Compound & Space group & Case & Functional & Remark & Formation energy [eV] \\
\hline
PtNi5Ga2 & I4/mmm & neutral Ni vacancy (next to 4 Ga, 6 Ni and 2 Pt), 32-atom cell, from the pure elements & r2SCAN & - & 1.4 \\
In3Ga3AlSb7 & Cm & neutral In interstitial, 42-atom cell, from the pure elements & PET-OMAD-S (machine-learned potential) & - & 1.1 \\
BaCuN & #2 & neutral $\mathrm{Vac_{N}}$ center (site 2 of 2), 36-site supercell, all Δμ = 0 relative to the elemental phases & MACE-MPA-0 (machine-learned potential) & - & 1.8 \\
Y$_{4}$AuAsSe$_{2}$ & #10 & neutral $\mathrm{Vac_{Y}}$ center (next to 2 As, 1 Au and 3 Se), 32-site supercell, all Δμ = 0 relative to the elemental phases & PBEsol & - & 3.1 \\
Ti$_{3}$AuC & #221 & neutral $\mathrm{Au_{i}}$ center, 40-site supercell, all Δμ = 0 relative to the elemental phases & r²SCAN+SOC & - & 3.4 \\
NbRhNi$_{4}$ & #216 & neutral $\mathrm{Rh_{Nb}}$ center, 24-site supercell, all Δμ = 0 relative to the elemental phases & LDA & doubtful: it includes the strain energy of another functional's geometry & 2.7 \\
Ga$_{3}$BAs$_{4}$ & #1 & neutral $\mathrm{Vac_{As}}$ center (site 1 of 4), 32-site supercell, all Δμ = 0 relative to the elemental phases & MS1 & doubtful: it includes the strain energy of another functional's geometry & 2.8 \\
ZrV$_{3}$Mo$_{2}$N$_{6}$ & #156 & neutral $\mathrm{C_{i}}$ center, 48-site supercell, all Δμ = 0 relative to the elemental phases & TM & doubtful: it includes the strain energy of another functional's geometry & 4.7 \\